First-principles data

When NH₂NH adsorbed on the (10-15) face of ruthenium already covered with 1.8 cyclopentadienyl ligands per square nanometer (periodic surface cell of 1.69 square nanometres) is calculated with rev-vdW-DF2, the shortest N–Ru bond length between adsorbate and surface is 2.13 Å, the length of the N–H bond in the adsorbed state is 1.03 Å and the internal N-N bond length of the adsorbate is 1.46 Å.

When vacancy-mediated Bi diffusion in TiTaN₂ (I4₁/amd, #141) (atomically ordered alloy, impurity substituting for nitrogen and paired with a vacant nitrogen site) is calculated with r2SCAN meta-GGA (remark: this method missed its lab check; diffusion in real samples may be far faster), the activation energy of diffusion with equilibrium vacancies, referenced to N₂ is 4.12 eV.